Simulation summary

an SnS-type monolayer of SnSiSeTe (Si and Te above, Sn and Se below), relaxed from a polar start by r2SCAN+rVV10 (remark: not checked against measurements; another form is lower than the polar one) -> min. Sn-Se bond length (Sn CN 5) 2.79 Å, longest Sn-Se distance for 5-coordinate Sn 3.31 Å, Sn-Te bond length (5-coordinated Sn) 2.90 Å, Si-Se bond length (5-coordinated Si) 2.41 Å, min. Si-Te bond length (Si CN 5) 2.75 Å, longest Si-Te distance for 5-coordinate Si 3.36 Å